Task: estimate the HSE06 hybrid DFT result for the fluorine interstitial neighboring a calcium atom occupying a gallium lattice site in GaN (charge -1, spin 1/2, about C1 symmetry, nucleus: Ga with 4 N at 1.93 to 1.95 Å, 4.5 Å from the atom with the most spin).
Answer: ⁶⁹Ga quadrupolar coupling constant CQ -5.59 MHz, EFG asymmetry (Vxx − Vyy)/Vzz 0.54, site spin magnetisation (Voronoi-cell integration) 0.008 electrons, net s-electron spin within the atom's projector augmented-wave sphere 0.001 electrons, local p-channel spin population (PAW-sphere projection) 0.007 electrons and integrated d spin density inside the atomic PAW sphere 0.002 electrons

Task: estimate the PBEsol on HSE06 geometries result for a strontium atom occupying a gallium lattice site in beta-Ga2O3 (charge +2, spin 3/2, on the Ga site with 6 O at a mean 2.00 Å, about Cs symmetry, nucleus: Ga with 4 O at 1.83 to 1.92 Å, 4.67 Å from the atom with the most spin, mean of 2 alike) (remark: a lower, rearranged state exists; a state with opposed spins is lower; the ground state is unsure; the sign means little, as η is near 1).
Answer: ⁶⁹Ga quadrupolar coupling constant CQ 23.5 MHz